Calculated properties

RbPb2I5 (I4/mcm, tetragonal), Se substitutional on I (4-fold site), doped with 10% selenium; r²SCAN; calculated width of the largest electronic gap close to EF 1.754 eV; calculated energy separation between the highest filled and lowest empty states 0.606 eV
YGaAl6N8 (Pm, monoclinic); PBE; calculated width of the largest electronic gap close to EF 2.822 eV; calculated energy separation between the highest filled and lowest empty states 2.822 eV